Within hybrid DFT (HSE06), interstitial Ir in monoclinic HfO2 in P21/c (charge +2, spin 1/2, about Ci symmetry, nucleus: Hf with 7 O at 2.04 to 2.26 Å, 3.78 Å from the atom with the most spin, mean of 2 alike) is found to have a spin density integrated over the atom's Voronoi cell of -0.001 electrons and a d-orbital spin population in the atom's PAW sphere of -0.001 electrons.